Computed values

DFT-PBEsol gives the (010) surface plane of K3F2Br (space group Immm) (13.1 Å film) an electron affinity of 1.18 eV.

hybrid DFT (HSE06) gives the (010) surface of Ga2Al3As4Sb (space group Imm2) (8.2 Å film) an electron affinity of 3.92 eV.

hybrid DFT (HSE06) gives the (10-10) surface plane of ZnCd5S2Se4 (space group P31m) (12.6 Å film) an electron affinity of 4.02 eV.

HSEsol predicts that the (11-20) surface of CdS (space group R3m) (8.2 Å film) has an electron affinity of 4.03 eV. Measurements on CdS (P63mc) find an electron affinity of 4.5 eV (approximate value).

DFT (LDA) predicts that the (100) surface plane of GeSi3 (space group P-4m2) (5.8 Å film, hydrogen-capped) has an electron affinity of 3.23 eV.

DFT (LDA) gives the (110) surface plane of GaInSb2 (space group Pmc21) (7.7 Å film) an electron affinity of 4.14 eV.

EV93 gives the (010) surface plane of NbYO4 (space group P2/c) (5.4 Å film) an electron affinity of 2.41 eV.

DFT-PBEsol predicts that an isolated sheet of AlNaP2Se6 has an electron affinity of 3.88 eV.

BEEF-vdW gives the (100) surface plane of PtZr2Ge2 (space group P4/mbm) (6.5 Å film) an electron affinity of 3.73 eV.

mTASK gives an isolated sheet of TiP2O6F2 (space group P-3m1) (2 layers) an electron affinity of 4.47 eV.

r2SCAN+D4 predicts that an isolated sheet of InSb3STe5 (space group Cm) (2 layers) (remark: doubtful) has an electron affinity of 4.71 eV.

HISS gives an isolated sheet of GaInSeTe (remark: doubtful) an electron affinity of 4.16 eV.

r2SCAN+D3(BJ) predicts that the (100) surface plane of ZnSe (space group P42/mnm) (10.3 Å film) has an electron affinity of 3.66 eV. Measurements on ZnSe (F-43m) find an electron affinity of 4.09 eV (approximate value).

optB88-vdW gives the (010) surface of LuO2 (space group C2/m) (7.1 Å film) an electron affinity of 2.01 eV.

hybrid DFT (HSE06) predicts that the (110) surface plane of Cd2SeTe (space group I-42d) (4.4 Å film) has an electron affinity of 3.33 eV.

DFT (LDA) gives the (100) surface plane of Cd2MgS2Se (space group Imm2) (4.1 Å film) an electron affinity of 4.02 eV.

DFT (LDA) predicts that a sheet of H3OBr (space group R3m) (3 layers) (remark: doubtful) has an electron affinity of 3.83 eV.

SCAN+rVV10 gives the (11-20) surface plane of Ba2Li2PSb (space group P-6m2) (4.7 Å film) an electron affinity of 1.84 eV.

HLE17 gives the (010) surface plane of Hg2Cd3S5 (space group Imm2) (10.3 Å film) an electron affinity of 5.48 eV.

DFT-PBEsol gives the (100) surface plane of Hg5S3Se2 (space group C2) (14.2 Å film) an electron affinity of 5.13 eV.

DFT (LDA) predicts that an isolated sheet of AsSeCl (space group P63mc) (2 layers) (remark: doubtful) has an electron affinity of 6.15 eV.

SOGGA gives the (11-20) surface plane of Zn4CdSe4Te (space group R3m) (4.1 Å film) an electron affinity of 3.38 eV.

DFT-PBEsol gives the (110) surface plane of Ta2BaO6 (space group C2/m) (14.3 Å film) an electron affinity of 2.52 eV.

mBEEF gives a thin film exposing the (10-10) face of Ag2LaLiP2 (about 15 Å thick (on the ordered crystal's own axes), with Au for the outermost Ag) an electron affinity of 3.25 eV.